First-principles data

Crystal	Space group	Theory	Remark	Energy relative to the composition-weighted average of Mg2CdO3 and Mg2ZnO3 in their P-3m1 forms [meV/atom]
Mg4ZnCdO6	C2/m	rev-vdW-DF2	doubtful: it includes the strain energy of another functional's geometry	18.83